Simulation summary

* ScNiSn3 (Cmmm), 119Sn nuclear gamma resonance (NGR) spectrum: DFT-r2SCAN average Mössbauer isomer shift (IS) referenced to CaSnO3 or SnO2 1.84 mm/s
* Ca2Cu3AuSn4 (P-4m2), 119Sn nuclear gamma resonance (NGR) spectrum: DFT-r2SCAN average Mössbauer isomer shift (IS) referenced to CaSnO3 or SnO2 1.91 mm/s
* Sn3Te3Se (P2_1/m), 119Sn nuclear gamma resonance (NGR) spectrum: r2SCAN+rVV10 average Mössbauer isomer shift (IS) referenced to CaSnO3 or SnO2 2.97 mm/s
* Sr2PdAu3Sn4 (P-4m2), 119Sn nuclear gamma resonance (NGR) spectrum: DFT-r2SCAN average Mössbauer isomer shift (IS) referenced to CaSnO3 or SnO2 1.99 mm/s
* LaAg2Sn2 (C2/m), 119Sn nuclear gamma resonance (NGR) spectrum: DFT-r2SCAN average Mössbauer isomer shift (IS) referenced to CaSnO3 or SnO2 2.01 mm/s
* BaSrSn6 (P-6m2), 119Sn nuclear gamma resonance (NGR) spectrum: DFT-r2SCAN average Mössbauer isomer shift (IS) referenced to CaSnO3 or SnO2 2.49 mm/s
* MnSn2Te3 (Pnma), 119Sn nuclear gamma resonance (NGR) spectrum: r2SCAN+rVV10 average Mössbauer isomer shift (IS) referenced to CaSnO3 or SnO2 3.46 mm/s
* LaFe4Sn6 (I-42m), 119Sn Mössbauer spectrum: DFT-r2SCAN average Mössbauer isomer shift (IS) referenced to CaSnO3 or SnO2 2.15 mm/s
* YPd2Sn2 (P4/nmm), 119Sn Mössbauer spectrum: DFT-r2SCAN average Mössbauer isomer shift (IS) referenced to CaSnO3 or SnO2 1.64 mm/s
* Ca2NiRh3Sn4 (P-4m2), 119Sn nuclear gamma resonance (NGR) spectrum: DFT-r2SCAN average Mössbauer isomer shift (IS) referenced to CaSnO3 or SnO2 1.69 mm/s
* Y3RhSn3 (C2/m), 119Sn nuclear gamma resonance (NGR) spectrum: DFT-r2SCAN average Mössbauer isomer shift (IS) referenced to CaSnO3 or SnO2 1.81 mm/s
* Sr2AgAu3Sn4 (P-4m2), 119Sn Mössbauer spectrum: DFT-r2SCAN average Mössbauer isomer shift (IS) referenced to CaSnO3 or SnO2 2.03 mm/s
* Ba2Pt2GaSn3 (Cm), 119Sn nuclear gamma resonance (NGR) spectrum: DFT-r2SCAN average Mössbauer isomer shift (IS) referenced to CaSnO3 or SnO2 2.01 mm/s
* Ba2MgPt3Sn4 (P-4m2), 119Sn nuclear gamma resonance (NGR) spectrum: DFT-r2SCAN average Mössbauer isomer shift (IS) referenced to CaSnO3 or SnO2 1.85 mm/s
* SrPd2Sn3 (C2/m), 119Sn nuclear gamma resonance (NGR) spectrum: DFT-r2SCAN average Mössbauer isomer shift (IS) referenced to CaSnO3 or SnO2 2.03 mm/s
* BaSr2Au8Sn3 (C2/m), 119Sn nuclear gamma resonance (NGR) spectrum: DFT-r2SCAN average Mössbauer isomer shift (IS) referenced to CaSnO3 or SnO2 1.98 mm/s